orthorhombic Mo2 N4 Zr1 (Pbcm, no. 57)
functional: DFT-r2SCAN
crystallographic density Dx: 7.11 g cm⁻³
signed distance to the hull of all other phases (positive above): -152 meV/atom
cohesive energy per atom: 6.29 eV per atom

tetragonal Cu6 In1 P3 (P4/nmm, no. 129)
functional: r2SCAN+rVV10
volume per atom: 14.4 A^3/atom

tetragonal Mn1 O4 Ru1 (I4_1md, no. 109)
functional: DFT-r2SCAN
crystallographic density Dx: 6.16 g cm⁻³
signed distance to the hull of all other phases (positive above): 4 meV/atom
cohesive energy per atom: 5.08 eV per atom

rhombohedral Ga1 N3 Zn3 (R3m, no. 160)
functional: DFT-r2SCAN
formation energy: -0.16 eV per atom

ReFe (P4/nmm)
functional: r2SCAN with spin-orbit coupling in second variation
orbital contribution μL to the moment of the most magnetic atom in r²SCAN: 0.090 μ_B

orthorhombic Hf1 In1 S5 Sb1 (Pnma, no. 62)
functional: r2SCAN+rVV10
theoretical VBM–CBM gap: 1.34 eV

tetragonal Br1 Cl10 Cs4 I1 Sb2 (P4mm, no. 99)
functional: HSEsol
theoretical VBM–CBM gap: 0.89 eV

U2Os3Si (P63/mmc)
functional: DFT-r2SCAN
remark: the magnetic order is undecided
maximum on-site magnetic moment: 1.30 μ_B
volume magnetization μ0M: 0.30 T
modulus of the electron spin polarization P(EF): 32 %
FM stabilisation energy against the most favourable competing order: 4 meV per magnetic atom

Li2FeVO4 (I-4m2)
functional: r2SCAN+U
modulus of elasticity in shear: 96 GPa
Young modulus: 236 GPa

monoclinic Cu3 O4 Ta1 (C2/c, no. 15)
functional: DFT-r2SCAN
crystallographic density Dx: 6.95 g cm⁻³
signed distance to the hull of all other phases (positive above): 35 meV/atom
cohesive energy per atom: 5.48 eV per atom

BaBiS2F (Pmn21)
functional: DD-r2SCANH with spin-orbit coupling
theoretical VBM–CBM gap: 1.34 eV

orthorhombic Lu2 Os1 Re1 Ru8 Sn5 Ta3 (Pmm2, no. 25), (001) facet
functional: DFT-r2SCAN
surface energy σ: 1.64 J/m^2